- an In vacancy near the interface of pseudomorphic In0.5Ga0.5As on InP(001), 6.7 Å into the InP from interface 1, at a site bonded to 4 P: HSE (remark: one site in one model; one charge is only metastable; the defect moves or rebonds away from this site; this method missed its lab check) E(+3/+1) − EV, with EV of In0.5Ga0.5As -0.14 eV, trap level (+3/+1) below EC of In0.5Ga0.5As 0.65 eV, E(+3/+1) − EV, with EV of InP 0.33 eV, trap level (+3/+1) below EC of InP 1.00 eV, E(+2/+1) − EV, with EV of In0.5Ga0.5As -0.49 eV, trap level (+2/+1) below EC of In0.5Ga0.5As 1.01 eV
- a-InGaZnO4 at a low density of 4.75 g/cm³, Ga atom (bonded to 4 O; 3.56 Å from the defect) at interstitial H (charge -1; as a hydroxyl; nearest metals In at 2.5 Å, Zn at 2.7 Å, Zn at 2.7 Å, In at 3.6 Å and Ga at 3.6 Å): r²SCAN (remark: such values missed their lab check; a learned potential made the glass; metals trap two of the electrons, and in HSE06 such forms are almost never as stable as charge +1) C_Q(⁷¹Ga) -10.4 MHz, asymmetry parameter η of the electric field gradient tensor 0.79
- amorphous indium-zinc oxide (1:3 In:Zn), Zn atom (bonded to 4 O; 3.38 Å from the defect) (the higher in coupling of 2 such) at interstitial H (charge -1; as H on metal; nearest metals Zn at 1.7 Å, Zn at 1.8 Å, Zn at 2.4 Å, Zn at 3.0 Å and Zn at 3.3 Å): LAK on r2SCAN geometries (remark: such values missed their lab check; a learned potential made the glass; it may ionize in a larger cell; usually not the lowest form at this charge) ⁶⁷Zn quadrupolar coupling constant C_Q 38.1 MHz
- zinc monoxide [P6_3mc], hexagonal wurtzite, tensile loading parallel to [10-11], cell otherwise free to deform: HSE06 on r2SCAN geometries (remark: on a coarse k-mesh that may miss the band edges) Eg at σ_max(r2SCAN) 1.91 eV
- amorphous In-Zn oxide (In:Zn = 1:5), O atom (neighbours Zn at 1.88 Å (which has 4 O), Zn at 1.98 Å (4 O), Zn at 2.12 Å (4 O), In at 2.30 Å (6 O)), defect-free, quenched sample 3, 1 eV broadening, energy scale calibrated to ZnO's measured peak: LAK with a full core hole on r2SCAN geometries (remark: such values missed their lab check; a learned potential made the glass) onset energy of the oxygen K-edge NEXAFS spectrum at the 0.25 Mb level 531.38 eV, intensity-weighted mean energy of the O K-edge absorption (528–548 eV) 538.55 eV, position of the 1st of 3 absorption peaks at the O K edge 534.1 eV, energy position of oxygen K-edge XANES peak 2 of 3 536.8 eV, position of the 3rd of 3 oxygen K-edge X-ray absorption peaks 541.1 eV
- otherwise H-covered Si(110), reaction CH3* + H* → CH4(g) (recombinative desorption) at two top atoms that face each other across a trough (Si-CH3 and Ge-H), 1.25 nm² cell: r2SCAN+rVV10 zero-point correction to the activation barrier (from the start of the path) -0.07 eV, zero-point correction to the reaction energy to the separated products 0.01 eV
- amorphous gallium-zinc oxide (1:2 Ga:Zn), O atom (bonded to 1 Ga and 2 Zn; 2.82 Å from the defect) at an O vacancy (charge 0; the missing O was bonded to 1 Ga and 2 Zn; nearest metals Zn at 1.6 Å, Zn at 1.6 Å, Ga at 1.6 Å, Zn at 3.3 Å and Zn at 3.4 Å): LAK on r2SCAN geometries (remark: such values missed their lab check; a learned potential made the glass) ¹⁷O quadrupolar coupling constant C_Q 4.10 MHz
- GaInSeTe2 in a single α-In2Se3-type layer with bottom-up stacking Te, Ga, Se, In, Te, polar AbBaC stacking held at the lattice of the polar form, whose tetrahedral metal is at the bottom: r2SCAN+rVV10 (remark: not checked against measurements; the gap closes away from the polar form, so it's sensitive to the k-mesh) total energy referenced to the polar state 18.58 meV per 5-atom cell